Simulation summary

| crystal | system | functional | remark | result |
|---|---|---|---|---|
| α-cristobalite SiO2(101) slab with 4.9 single Si–OH groups per square nanometer of surface | reaction O-H* + AsCl3 → O-AsCl2* + HCl (first ligand exchange), 1.63 nm² surface cell | HSE06-D3(BJ)//r2SCAN+rVV10 | - | theoretical gap of the thin slab with its surface states (before the step) 7.75 eV; highest occupied level of the slab (before the step, relative to vacuum) -9.19 eV; lowest unoccupied level of the slab (before the step, relative to vacuum) -1.44 eV; theoretical gap of the thin slab with its surface states (at the transition state) 4.13 eV; theoretical gap of the thin slab with its surface states (after the step, with any gaseous product gone) 6.21 eV; highest occupied level of the slab (after the step, with any gaseous product gone, relative to vacuum) -8.39 eV |
| monoclinic HfO2 | W_Hf–Y_Hf complex, charge +1, atom: W with 7 O at 1.86 to 2.22 Å, part of the defect | HSE06 ΔSCF on r2SCAN geometries | such values missed their lab check, which had only other elements | core-level W 4f binding-energy shift (relative to W on Hf's site at charge +2) -0.28 eV |